bare Mo(110) slab, reaction Mo(NMe2)4 → C8H23MoN4* + H* (by C-H scission; Mo(NMe2)4 = tetrakis(dimethylamido)molybdenum) at a full inhibitor layer of aniline (bound by aniline → C6H6N* + ½ H2; 2.6 per nm²), less one molecule per cell,, 1.54 nm² of surface per supercell | optB88-vdW//r2SCAN+rVV10 (remark: not checked against measurements) | transition-state energy referenced to the reactants at infinite separation -0.41 eV | inhibitor-induced shift in transition-state energy (inhibited minus uninhibited surface, each at its best site) 3.01 eV | reaction energy before product desorption, relative to the separated reactants -1.44 eV
polar o-HfO2 with 6.25% of the cations replaced by Yb and 1.56% of the O sites left vacant as compensation, zero stress, single Hf30Yb2O63 SQS, homogeneous polarization switching via the tetragonal phase | r2SCAN+rVV10 (remark: the tetragonal structure is distorted) | average anion displacement during polarization switching, measured against the cations 0.540 Å | path-averaged Z* per anion -1.95 e
(Ba, Mo)-codoped t-HfO2 (P42/nmc) with dopants on 6.25% and 6.25% of cation sites, respectively, zero pressure, one Hf28Ba2Mo2O64 SQS | r2SCAN+rVV10 (remark: the tetragonal cell is distorted, and is tetragonal only on average) | calculated density 9.833 g/cm^3 | effective frequency of the polar lattice vibrations 230 1/cm
Si at the Σ13 (320)[001] symmetric tilt grain boundary in fcc Cu, substituting for Cu, 1.45 solute atoms per nm² | DFT-r2SCAN | d_min(Si-Cu) 2.25 Å | Bader-analysis charge state of the silicon solute (negative = electrons gained) 0.20 e | dilation normal to the GB plane relative to the clean GB 0.01 Å
tantalum vacancy defect in the amorphous phase of Ta2N, averaged over sites | RPBE on r2SCAN geometries (remark: not checked against measurements; a learned potential made the glass; sites were chosen for an easy hop of the host's atom) | activation barrier for an adjacent Ta atom to fill the vacancy 0.67 eV
gaseous MoH4, name: molybdenum tetrahydride | binary-encounter-Bethe (BEB) theory on Hartree-Fock orbitals with an ωB97M-V threshold (remark: not checked against measurements; Hartree-Fock's electronic state may differ from DFT's) | peak total electron-impact ionisation cross-section 7.15 Å² | electron energy at the ionization cross section maximum 66 eV
C15 ZrMo2 [Fd-3m] | DFT-r2SCAN | lattice parameter a 7.5942 Å; vs measured: a = 7.53 Å (MgCu2 type, 68 wt% Mo alloy annealed at 1350 C for 150 h)
silicon, Cl_Si, charge +2, spin 1/2, about C2v symmetry, nucleus: Si with 4 Si at 2.35 to 2.37 Å, 3.54 Å from the atom with the most spin, mean of 2 alike | DFT-HSE06 | atomic spin population (Voronoi partitioning) 0.011 electrons | atomic s spin population ρs (PAW sphere) 0.002 electrons | p-projected spin magnetization within the atom's PAW sphere 0.001 electrons | atomic d spin population ρd (PAW sphere) 0.001 electrons
methylated amorphous SiO2 (a model of SiOCH), with 2.8 Si-CH3 and 1.4 OH per nm², reaction OH* + MeSH → SMe* + H2O (MeSH = methanethiol), 1.45 nm² cell | rev-vdW-DF2//r2SCAN+rVV10 (remark: not checked against measurements; one patch of a glass that a learned potential made; the slab may have a lower form) | reaction energy before product desorption, relative to the separated reactants 0.11 eV | reaction energy to the fully separated products, referenced to the separated reactants 0.39 eV | desorption energy E_des of the gas-phase product 0.28 eV
amorphous oxide with a metal composition of In:Ga:Zn = 10:1:1, In atom (bonded to 6 O; to 7 O without the defect; 2.31 Å from the defect) at an O vacancy (charge +2; the missing O was bonded to 3 In and 1 Zn; nearest metals Zn at 2.1 Å, In at 2.2 Å, In at 2.3 Å, In at 2.3 Å and Ga at 3.4 Å) | DFT-r2SCAN (remark: not checked against measurements; a learned potential made the glass; without the cell's charged background, about 0.2 eV higher per unit of positive charge; with the core hole its sign may differ) | initial-state In 1s binding energy relative to the average for indium in the defect-free film -0.27 eV | initial-state In 1s core-level binding energy shift relative to the same atom in the defect-free structure -0.32 eV
CH2NCH2* dissociation to CH2NCH* + H* on the CoAl(110) surface exposing both Al and Co | rev-vdW-DF2 (remark: not checked against measurements) | ΔE_rxn (species adsorbed separately) -0.22 eV
underdense amorphous InGaZnO4 of density 5.24 g/cm³, Ga atom (bonded to 4 O at 1.80 to 1.90 Å), non-defective cell, melt-quench realization 1 | HSE06 on r2SCAN geometries (remark: such values missed their lab check; a learned potential made the glass; the sign means little, as η is near 1) | C_Q (e²qQ/h) of ⁷¹Ga -20.4 MHz
pair of neutral Cl and Ar atoms in vacuum, lowest potential curve found, separated-atom asymptote set to zero | scalar-relativistic MP2 (remark: not checked against measurements) | interaction energy at a separation of 0.15 Å 10764.4 eV | interaction energy at a separation of 0.2 Å 6182.5 eV | interaction energy at a separation of 0.3 Å 2723.9 eV | interaction energy at a separation of 0.35 Å 1896.4 eV | interaction energy at a separation of 0.4 Å 1345.2 eV | interaction energy at a separation of 0.45 Å 984.2 eV
monoclinic cobalt(II) iodide [C2/m] | optB88-vdW//rev-vdW-DF2 (remark: not checked against measurements; open d shells are described poorly without a U) | formation free energy at 200 °C including harmonic vibrational contributions, with solid Co and I2 gas at 1 bar as reference states -0.089 eV atom⁻¹ | formation free energy at 300 °C including harmonic vibrational contributions, with solid Co and I2 gas at 1 bar as reference states -0.038 eV atom⁻¹ | formation free energy at 400 °C including harmonic vibrational contributions, with solid Co and I2 gas at 1 bar as reference states 0.011 eV atom⁻¹
gaseous RuH3⁻, singlet, anion of: ruthenium trihydride | ωB97X-D3(BJ) (remark: a ground state's spin is unsure) | zero-point energy 0.454 eV
InP (F-43m) with Ge on 3.7% of the P sites (7.3×10²⁰ cm⁻³), periodic array of neutral dopants, at the undoped r2SCAN+rVV10 lattice, no spin-orbit coupling | DFT-r2SCAN (remark: the same calculation in HSE06 missed its lab check) | optical band gap widening 0.183 eV
substitutional S on the Sn site in a freestanding puckered SnS monolayer | DFT-HSE06 | highest thermodynamically stable charge state 2 e | lowest stable charge state -2 e
amorphous oxide with a metal composition of In:Ga:Zn = 1:3:2, Zn atom (bonded to 4 O; 3.17 Å from the defect) at an O vacancy holding one H (charge -1; as H on metal; the missing O was bonded to 2 In, 1 Ga and 1 Zn; nearest metals In at 2.0 Å, In at 2.2 Å, Ga at 2.2 Å, Zn at 2.3 Å and Ga at 3.5 Å) | DFT-r2SCAN (remark: not checked against measurements; a learned potential made the glass; metals trap two of the electrons, and in HSE06 such forms are almost never as stable as charge +1; without the cell's charged background, about 0.2 eV higher per unit of positive charge; with the core hole its sign may differ) | initial-state Zn 1s binding energy relative to the average for zinc in the defect-free film -0.12 eV | initial-state Zn 1s core-level binding energy shift relative to the same atom in the defect-free structure -0.07 eV
tetragonal tungsten disilicide [I4/mmm], Ru_Si | DFT-r2SCAN (remark: not checked against measurements; may not be converged with the cell's size) | heat of solution of ruthenium (references: bulk Ru and bulk Si) 3.20 eV
chlorine loss from adsorbed CH3Cl (CH3Cl* → CH3* + Cl*) on the Ni/Si-terminated NiSi(010) slab with bulk axes b < a < c | harmonic transition-state theory on r2SCAN+rVV10//rev-vdW-DF2 (remark: the same calculation in rev-vdW-DF2 missed its lab check on barriers) | base-10 logarithm of the forward reaction rate constant in s⁻¹ at 200 °C 8.2 | base-10 logarithm of the forward reaction rate constant in s⁻¹ at 300 °C 9.2 | base-10 logarithm of the forward reaction rate constant in s⁻¹ at 400 °C 9.9 | log10 of the reverse reaction rate per site in s⁻¹ at unit coverages and 300 °C -10.9 | log10 of the probability of reaction per surface impingement from the gas at 300 °C -2.1
Si2N2O [Cmc21], F on O's site next to a vacancy of Si, charge -2, spin 1/2, about C1 symmetry, nucleus: F with 1 Si at 1.58 Å, part of the defect, 3.0 Å from the atom with the most spin | r2SCAN on HSE06 geometries | atomic spin population (Voronoi partitioning) 0.001 electrons
pair of neutral Rb and Re atoms in vacuum, spin-polarized (unrestricted), lowest state found | scalar-relativistic MP2 (remark: unlike r2SCAN's) | net unpaired electron count at an internuclear distance of 1.6 Å 2 | net unpaired electron count at an internuclear distance of 1.8 Å 2
gas-phase dissociative ionization e⁻ + Ir(MeCp)(C4H6) → Ir(MeCp)⁺ + 1,3-C4H6 + 2 e⁻, ligand: butadiene | r2SCAN-D4//ωB97X-D3(BJ) (remark: not checked against measurements) | thermodynamic threshold (T = 0 K) 11.10 eV
c-boron nitride, Cu_i, chemical potentials referenced to the elemental phases | DFT-HSE06 (remark: a lower state may be missing; not converged with the cell's size; not checked against measurements) | E_form at the VBM (q = -1) 18.65 eV